gaseous BH3(NCMe), name: (acetonitrile)trihydridoboron by binary-encounter-Bethe (BEB) theory on Hartree-Fock orbitals with an ωB97M-V threshold (remark: not checked against measurements) -> total electron-impact ionization cross section at 12 eV 0.548 Å², total electron-impact ionization cross section at 15 eV 1.44 Å², total electron-impact ionization cross section at 20 eV 3.35 Å², total electron-impact ionization cross section at 30 eV 6.33 Å², total electron-impact ionization cross section at 50 eV 8.74 Å², total electron-impact ionization cross section at 70 eV 9.23 Å²
gaseous Ga(CH2SiMe3)Cl2, name: dichloro(trimethylsilylmethyl)gallium by binary-encounter-Bethe (BEB) theory on Hartree-Fock orbitals with an ωB97M-V threshold (remark: not checked against measurements) -> total electron-impact ionization cross section at 12 eV 0.234 Å², total electron-impact ionization cross section at 15 eV 2.27 Å², total electron-impact ionization cross section at 20 eV 7.67 Å², total electron-impact ionization cross section at 30 eV 15.2 Å², total electron-impact ionization cross section at 50 eV 21.3 Å², total electron-impact ionization cross section at 70 eV 22.6 Å²
gaseous YHCl2, name: dichlorohydridoyttrium by binary-encounter-Bethe (BEB) theory on Hartree-Fock orbitals with an ωB97M-V threshold (remark: not checked against measurements; Hartree-Fock's electronic state may differ from DFT's) -> total electron-impact ionization cross section at 12 eV 0.301 Å², total electron-impact ionization cross section at 15 eV 1.97 Å², total electron-impact ionization cross section at 20 eV 4.90 Å², total electron-impact ionization cross section at 30 eV 8.20 Å², total electron-impact ionization cross section at 50 eV 10.6 Å², total electron-impact ionization cross section at 70 eV 10.9 Å²
gaseous GaCl2Br, name: bromodichlorogallium by binary-encounter-Bethe (BEB) theory on Hartree-Fock orbitals with an ωB97M-V threshold (remark: not checked against measurements) -> total electron-impact ionization cross section at 12 eV 0.0933 Å², total electron-impact ionization cross section at 15 eV 1.46 Å², total electron-impact ionization cross section at 20 eV 4.59 Å², total electron-impact ionization cross section at 30 eV 8.50 Å², total electron-impact ionization cross section at 50 eV 11.6 Å², total electron-impact ionization cross section at 70 eV 12.1 Å²
gaseous SiH3(nPr), name: propylsilane by binary-encounter-Bethe (BEB) theory on Hartree-Fock orbitals with an ωB97M-V threshold (remark: not checked against measurements) -> total electron-impact ionization cross section at 12 eV 0.157 Å², total electron-impact ionization cross section at 15 eV 1.28 Å², total electron-impact ionization cross section at 20 eV 4.20 Å², total electron-impact ionization cross section at 30 eV 8.48 Å², total electron-impact ionization cross section at 50 eV 11.8 Å², total electron-impact ionization cross section at 70 eV 12.4 Å²
gaseous WO2Cl, name: chlorodioxotungsten by binary-encounter-Bethe (BEB) theory on Hartree-Fock orbitals with an ωB97M-V threshold (remark: not checked against measurements; Hartree-Fock's electronic state may differ from DFT's) -> total electron-impact ionization cross section at 12 eV 0.110 Å², total electron-impact ionization cross section at 15 eV 0.563 Å², total electron-impact ionization cross section at 20 eV 2.48 Å², total electron-impact ionization cross section at 30 eV 5.42 Å², total electron-impact ionization cross section at 50 eV 8.09 Å², total electron-impact ionization cross section at 70 eV 8.91 Å²
gaseous C2F3, name: trifluorovinyl radical by binary-encounter-Bethe (BEB) theory on Hartree-Fock orbitals with an ωB97M-V threshold (remark: not checked against measurements) -> total electron-impact ionization cross section at 12 eV 0.0757 Å², total electron-impact ionization cross section at 15 eV 0.325 Å², total electron-impact ionization cross section at 20 eV 0.801 Å², total electron-impact ionization cross section at 30 eV 2.39 Å², total electron-impact ionization cross section at 50 eV 4.41 Å², total electron-impact ionization cross section at 70 eV 5.30 Å²
gaseous SeO2(OH), name: hydroxodioxoselenium by binary-encounter-Bethe (BEB) theory on Hartree-Fock orbitals with an ωB97M-V threshold (remark: not checked against measurements; its ionization threshold is unsure) -> total electron-impact ionization cross section at 12 eV 0.0299 Å², total electron-impact ionization cross section at 15 eV 0.312 Å², total electron-impact ionization cross section at 20 eV 1.38 Å², total electron-impact ionization cross section at 30 eV 3.59 Å², total electron-impact ionization cross section at 50 eV 5.85 Å², total electron-impact ionization cross section at 70 eV 6.69 Å²
gaseous BH3(NHMe2), name: (dimethylamine)trihydridoboron by binary-encounter-Bethe (BEB) theory on Hartree-Fock orbitals with an ωB97M-V threshold (remark: not checked against measurements) -> total electron-impact ionization cross section at 12 eV 0.514 Å², total electron-impact ionization cross section at 15 eV 1.56 Å², total electron-impact ionization cross section at 20 eV 3.91 Å², total electron-impact ionization cross section at 30 eV 7.59 Å², total electron-impact ionization cross section at 50 eV 10.6 Å², total electron-impact ionization cross section at 70 eV 11.2 Å²
gaseous GaF3(NHMe2), name: (dimethylamine)trifluorogallium by binary-encounter-Bethe (BEB) theory on Hartree-Fock orbitals with an ωB97M-V threshold (remark: not checked against measurements) -> total electron-impact ionization cross section at 12 eV 0.000853 Å², total electron-impact ionization cross section at 15 eV 0.194 Å², total electron-impact ionization cross section at 20 eV 1.82 Å², total electron-impact ionization cross section at 30 eV 5.63 Å², total electron-impact ionization cross section at 50 eV 9.80 Å², total electron-impact ionization cross section at 70 eV 11.4 Å²
gaseous ZrF4(PH3), name: tetrafluoro(phosphine)zirconium by binary-encounter-Bethe (BEB) theory on Hartree-Fock orbitals with an ωB97M-V threshold (remark: not checked against measurements; Hartree-Fock's electronic state may differ from DFT's) -> total electron-impact ionization cross section at 12 eV 0.0386 Å², total electron-impact ionization cross section at 15 eV 0.372 Å², total electron-impact ionization cross section at 20 eV 1.90 Å², total electron-impact ionization cross section at 30 eV 5.44 Å², total electron-impact ionization cross section at 50 eV 8.95 Å², total electron-impact ionization cross section at 70 eV 10.3 Å²
gaseous BCl2(OtBu), name: (tert-butoxy)dichloroborane by binary-encounter-Bethe (BEB) theory on Hartree-Fock orbitals with an ωB97M-V threshold (remark: not checked against measurements) -> total electron-impact ionization cross section at 12 eV 0.121 Å², total electron-impact ionization cross section at 15 eV 1.33 Å², total electron-impact ionization cross section at 20 eV 5.32 Å², total electron-impact ionization cross section at 30 eV 11.6 Å², total electron-impact ionization cross section at 50 eV 17.2 Å², total electron-impact ionization cross section at 70 eV 18.6 Å²
gaseous HfCl3Br, name: bromotrichlorohafnium by binary-encounter-Bethe (BEB) theory on Hartree-Fock orbitals with an ωB97M-V threshold (remark: not checked against measurements; Hartree-Fock's electronic state may differ from DFT's) -> total electron-impact ionization cross section at 12 eV 0.185 Å², total electron-impact ionization cross section at 15 eV 1.73 Å², total electron-impact ionization cross section at 20 eV 6.04 Å², total electron-impact ionization cross section at 30 eV 11.3 Å², total electron-impact ionization cross section at 50 eV 15.3 Å², total electron-impact ionization cross section at 70 eV 16.0 Å²
gaseous BEtCl2, name: dichloro(ethyl)borane by binary-encounter-Bethe (BEB) theory on Hartree-Fock orbitals with an ωB97M-V threshold (remark: not checked against measurements) -> total electron-impact ionization cross section at 12 eV 0.169 Å², total electron-impact ionization cross section at 15 eV 1.32 Å², total electron-impact ionization cross section at 20 eV 4.37 Å², total electron-impact ionization cross section at 30 eV 8.80 Å², total electron-impact ionization cross section at 50 eV 12.5 Å², total electron-impact ionization cross section at 70 eV 13.2 Å²
gaseous NEt, name: ethylnitrene by binary-encounter-Bethe (BEB) theory on Hartree-Fock orbitals with an ωB97M-V threshold (remark: not checked against measurements) -> total electron-impact ionization cross section at 12 eV 0.144 Å², total electron-impact ionization cross section at 15 eV 0.578 Å², total electron-impact ionization cross section at 20 eV 1.98 Å², total electron-impact ionization cross section at 30 eV 4.29 Å², total electron-impact ionization cross section at 50 eV 6.39 Å², total electron-impact ionization cross section at 70 eV 6.93 Å²
gaseous GeO, name: germanium monoxide by binary-encounter-Bethe (BEB) theory on Hartree-Fock orbitals with an ωB97M-V threshold (remark: not checked against measurements) -> total electron-impact ionization cross section at 12 eV 0.0920 Å², total electron-impact ionization cross section at 15 eV 0.788 Å², total electron-impact ionization cross section at 20 eV 1.89 Å², total electron-impact ionization cross section at 30 eV 3.36 Å², total electron-impact ionization cross section at 50 eV 4.49 Å², total electron-impact ionization cross section at 70 eV 4.73 Å²
gaseous Ga(NCO), name: (isocyanato)gallium by binary-encounter-Bethe (BEB) theory on Hartree-Fock orbitals with an ωB97M-V threshold (remark: not checked against measurements) -> total electron-impact ionization cross section at 12 eV 0.260 Å², total electron-impact ionization cross section at 15 eV 1.09 Å², total electron-impact ionization cross section at 20 eV 2.41 Å², total electron-impact ionization cross section at 30 eV 4.52 Å², total electron-impact ionization cross section at 50 eV 6.41 Å², total electron-impact ionization cross section at 70 eV 6.99 Å²
gaseous VOCl3, name: trichlorooxovanadium by binary-encounter-Bethe (BEB) theory on Hartree-Fock orbitals with an ωB97M-V threshold (remark: not checked against measurements; Hartree-Fock's electronic state may differ from DFT's) -> total electron-impact ionization cross section at 12 eV 0.0115 Å², total electron-impact ionization cross section at 15 eV 0.726 Å², total electron-impact ionization cross section at 20 eV 3.60 Å², total electron-impact ionization cross section at 30 eV 7.73 Å², total electron-impact ionization cross section at 50 eV 11.4 Å², total electron-impact ionization cross section at 70 eV 12.3 Å²
gaseous AlClBr2, name: dibromochloroaluminium by binary-encounter-Bethe (BEB) theory on Hartree-Fock orbitals with an ωB97M-V threshold (remark: not checked against measurements) -> total electron-impact ionization cross section at 12 eV 0.136 Å², total electron-impact ionization cross section at 15 eV 1.92 Å², total electron-impact ionization cross section at 20 eV 5.47 Å², total electron-impact ionization cross section at 30 eV 9.69 Å², total electron-impact ionization cross section at 50 eV 12.7 Å², total electron-impact ionization cross section at 70 eV 13.0 Å²
gaseous SbClBr2, name: dibromochloroantimony by binary-encounter-Bethe (BEB) theory on Hartree-Fock orbitals with an ωB97M-V threshold (remark: not checked against measurements) -> total electron-impact ionization cross section at 12 eV 0.466 Å², total electron-impact ionization cross section at 15 eV 2.68 Å², total electron-impact ionization cross section at 20 eV 6.60 Å², total electron-impact ionization cross section at 30 eV 11.3 Å², total electron-impact ionization cross section at 50 eV 14.5 Å², total electron-impact ionization cross section at 70 eV 14.7 Å²
gaseous Al(OAc)3, name: tris(acetato)aluminium by binary-encounter-Bethe (BEB) theory on Hartree-Fock orbitals with an ωB97M-V threshold (remark: not checked against measurements) -> total electron-impact ionization cross section at 12 eV 0.113 Å², total electron-impact ionization cross section at 15 eV 0.972 Å², total electron-impact ionization cross section at 20 eV 4.61 Å², total electron-impact ionization cross section at 30 eV 11.8 Å², total electron-impact ionization cross section at 50 eV 19.0 Å², total electron-impact ionization cross section at 70 eV 21.4 Å²
gaseous MnOBr2, name: dibromooxomanganese by binary-encounter-Bethe (BEB) theory on Hartree-Fock orbitals with an ωB97M-V threshold (remark: not checked against measurements; its ionization threshold is unsure; Hartree-Fock's electronic state may differ from DFT's) -> total electron-impact ionization cross section at 12 eV 0.186 Å², total electron-impact ionization cross section at 15 eV 1.90 Å², total electron-impact ionization cross section at 20 eV 4.61 Å², total electron-impact ionization cross section at 30 eV 8.09 Å², total electron-impact ionization cross section at 50 eV 10.8 Å², total electron-impact ionization cross section at 70 eV 11.3 Å²
gaseous RhF2Cl, name: chlorodifluororhodium by binary-encounter-Bethe (BEB) theory on Hartree-Fock orbitals with an ωB97M-V threshold (remark: not checked against measurements; Hartree-Fock's electronic state may differ from DFT's) -> total electron-impact ionization cross section at 12 eV 0.0413 Å², total electron-impact ionization cross section at 15 eV 0.500 Å², total electron-impact ionization cross section at 20 eV 1.90 Å², total electron-impact ionization cross section at 30 eV 4.65 Å², total electron-impact ionization cross section at 50 eV 7.38 Å², total electron-impact ionization cross section at 70 eV 8.34 Å²
gaseous HI, name: hydrogen iodide by binary-encounter-Bethe (BEB) theory on Hartree-Fock orbitals with an ωB97M-V threshold (remark: not checked against measurements) -> total electron-impact ionization cross section at 12 eV 0.704 Å², total electron-impact ionization cross section at 15 eV 1.82 Å², total electron-impact ionization cross section at 20 eV 3.42 Å², total electron-impact ionization cross section at 30 eV 5.08 Å², total electron-impact ionization cross section at 50 eV 5.95 Å², total electron-impact ionization cross section at 70 eV 5.81 Å²